Computed values

| crystal | symmetry | case | functional | remark | result |
|---|---|---|---|---|---|
| BaCoO₇P₂ | P1̄ | - | r2SCAN+U | - | calculated minimum direct band gap 3.85 eV |
| CMoV | P2₁2₁2 | - | r2SCAN meta-GGA | - | magnetic moment 0.00 μ_B/atom |
| Sb₄Zr₅ | P6₃/mcm | - | DFT (PBEsol) | - | magnetic moment 0.00 μ_B/atom |
| SrMoO3 | Imma | - | HSE06 hybrid DFT | - | calculated E_g 0.81 eV |
| CoSiSm | P4/nmm | - | r2SCAN meta-GGA | 4f moments left out | maximum local moment m_max 0.90 μ_B; μ_0M_s 0.00 T; spin polarization ratio at the Fermi energy (absolute value) 0.00 %; energy advantage of parallel spin alignment over the best alternative arrangement -13 meV per magnetic atom |
| BeFe₂Ir | P4₂/mmc | - | r2SCAN meta-GGA | - | incompressibility 212 GPa |
| BaMnSc2S5 | Pmc21 | - | r2SCAN meta-GGA | - | formation energy -2.04 eV per atom |
| CoNi₄Pt | Cmmm | (111) facet | r2SCAN meta-GGA | - | surface energy σ 2.26 J/m^2 |
| Ba₂O₉Ti₅ | P4/mmm | - | DFT (PBEsol) | - | formation energy -2.99 eV per atom |
| Cs₅GeH₃N₂O₃ | C2/m | - | r2SCAN meta-GGA | - | elastic shear modulus 8 GPa; Young's modulus of elasticity 22 GPa |
| Hf2Zr2CrFeAl6 | P-3m1 | - | r2SCAN meta-GGA | - | maximum local moment m_max 2.98 μ_B; μ_0M_s 0.06 T; spin polarization ratio at the Fermi energy (absolute value) 46 %; energy advantage of parallel spin alignment over the best alternative arrangement -61.6 meV per magnetic atom |
| marcasite-type FeSe2 | Pnnm | - | r2SCAN meta-GGA | - | magnetic moment 0.00 μ_B/atom |
| Rb3Y2(AsO4)3 | C2/c | - | DD-RSH-CAM with spin-orbit coupling | - | calculated bandgap difference (lowest direct − fundamental, DD-RSH-CAM) 0.04 eV |
| In₄Si | P3̄m1 | - | r2SCAN meta-GGA | - | magnetic moment 0.00 μ_B/atom |
| GeC | C2/m | - | r2SCAN+rVV10 | - | formation energy 0.08 eV per atom |
| MgCrAs | P4/nmm | - | r2SCAN meta-GGA | - | theoretical density 4.74 g/cc; decomposition energy (negative if stable) 63 meV/atom; cohesive energy per atom 3.16 eV per atom; N(E_F) 0.01 per eV per atom |
| Al₂InO₆Ti | P1 | - | r2SCAN+U | the magnetic order is undecided | magnetic moment 0.10 μ_B/atom |
| TaNiB | Cmcm | - | r2SCAN meta-GGA | - | formation energy -0.64 eV per atom |
| In2SiO5 | Pnnm | - | r2SCAN meta-GGA | - | theoretical density 4.90 g/cc; decomposition energy (negative if stable) 71 meV/atom; cohesive energy per atom 5.19 eV per atom |
| Fe₃Sc₂Si₃ | P2₁/m | - | r2SCAN meta-GGA | - | volume per atom 14.7 A^3/atom |
| GeIr₂O₆ | P4₂/mnm | - | r2SCAN meta-GGA | - | theoretical density 9.96 g/cc; decomposition energy (negative if stable) 53 meV/atom; cohesive energy per atom 5.09 eV per atom |
| Cl₁₁Mo₂Ni₂ | P1̄ | - | derived from the RPA on the spins' coupling (on r2SCAN+U's orbitals) | - | energy gain of the best antiparallel spin arrangement over parallel alignment in the random phase approximation 76 meV per magnetic atom |
| Be₇Cu₂₀O₄₀Zn₃ | P3m1 | - | HSE06 hybrid DFT | - | calculated E_g 1.32 eV |
| ordered BeAs₀.₅P₁.₅ | Imm2 | - | r2SCAN meta-GGA | - | magnetic moment 0.00 μ_B/atom |
| In₅Mo₆O₁₉ | P321 | - | r2SCAN meta-GGA | - | magnetic moment 0.00 μ_B/atom |
| Cr₄O₁₂W | C2/c | - | r2SCAN+U | - | formation energy -1.97 eV per atom |
| Ca₂La₂N₆NiTi₂ | I4/mmm | - | r2SCAN meta-GGA | - | formation energy -1.47 eV per atom |
| Mo3As5 | P-6m2 | - | r2SCAN+rVV10 | - | theoretical density 7.76 g/cc; decomposition energy (negative if stable) 230 meV/atom; cohesive energy per atom 4.24 eV per atom; N(E_F) 0.67 per eV per atom |
| Gd₂O₅Sr₂ | R3̄m | - | PET-OMat, harmonic, on a structure that the potential relaxed and DFT didn't | - | MLIP-predicted lowest ω_opt(Γ) (< 0 if imaginary) 64 cm^-1; ω_max(Γ) (MLIP, no LO-TO splitting) 489 cm^-1; minimum phonon frequency over cell-doubling q-points with a machine-learned interatomic potential (negative values denote imaginary frequencies) 32 cm^-1; most negative phonon frequency (MLIP, 0 if no imaginary modes) 0 cm^-1; maximum phonon frequency (machine-learning potential) 561 cm^-1; first moment of the normalised phonon DOS from a machine-learned potential 243 cm^-1 |
| barium titanium borate (BaTi(BO₃)₂) | P3̄1c | - | HSE06 hybrid DFT | - | calculated minimum direct band gap 4.20 eV |
| F₂RuS | Pc | - | r2SCAN+rVV10 | - | theoretical density 4.82 g/cc; decomposition energy (negative if stable) 42 meV/atom; cohesive energy per atom 4.34 eV per atom; N(E_F) 0.09 per eV per atom |
| BiFeInTe₄ | Pc | - | r2SCAN+rVV10 | - | theoretical density 6.53 g/cc; decomposition energy (negative if stable) 25 meV/atom; cohesive energy per atom 3.13 eV per atom |